{"compound": "4H-silicon carbide", "space_group": "P63mc", "system": "Ta dopant on a C site, 4H polytype, quasi-cubic (k) C site, charge +1, Ta relaxed off the site", "method": "r2SCAN + T-matrix", "remark": "not checked against measurements; the defect's scattering is probably a little low; a charged defect's resonance can depend on the cell's size", "ν_res, lowest resonant scattering frequency of phonons, sharp or broad, from phase shifts [THz]": 3.4}